Simulation summary

With r2SCAN meta-GGA, we obtain for Mg3WRh4 in I4/mmm an atomic volume of 15 Å^3/atom.
With r2SCAN meta-GGA, we obtain for ZrNb3Al2C2 in P3m1 an atomic volume of 15 Å^3/atom.
Calculations on Re2Pd5Cu in I4/mmm with DFT (PBEsol) yield an atomic volume of 14 Å^3/atom.
Calculations on ordered In0.8Al0.2As0.2Sb0.8 in Cm with DFT (PBEsol) yield an atomic volume of 32 Å^3/atom.
With PET-MAD-S 1.6+D3(BJ) (machine-learned potential), we obtain for In6GaP3Sb4 in Cm an atomic volume of 29 Å^3/atom.
Calculations on FeCo4Ni3 in Pm with DFT (PBEsol) yield an atomic volume of 10 Å^3/atom.
Calculations on Ba2Ir3RhGa10 in Cm with MACE-MPA-0 (machine-learned potential) yield an atomic volume of 21 Å^3/atom.
With PET-OMat-S (machine-learned potential), we obtain for La2Sc2Ge2N in I4/mmm an atomic volume of 22 Å^3/atom.
Calculations on TaNb4 in I4/m with r2SCAN meta-GGA yield an atomic volume of 18 Å^3/atom.
Calculations on NiCu2Sn4 in R-3m with r²SCAN+rVV10 yield an atomic volume of 19 Å^3/atom.
Calculations on MnFeAlB2 in C2/m with r2SCAN meta-GGA yield an atomic volume of 9 Å^3/atom.
Calculations on Na2UI6 in R-3 with r²SCAN+D3(BJ) (remark: doubtful: the run may have ended in a false, metastable or unconverged electronic or spin state) yield an atomic volume of 40 Å^3/atom.
Calculations on CrFeIr6 in Pmma with DFT (PBEsol) (remark: not the ground state) yield an atomic volume of 13 Å^3/atom.
With DFT (PBEsol), we obtain for BaSr5Sn2Te8 in Amm2 an atomic volume of 36 Å^3/atom.
With MACE-MPA-0 (machine-learned potential), we obtain for Pd4Cd5 in I4/mmm an atomic volume of 18 Å^3/atom.
Calculations on CdHg2Se3 in Cmc21 with mBEEF yield an atomic volume of 30 Å^3/atom.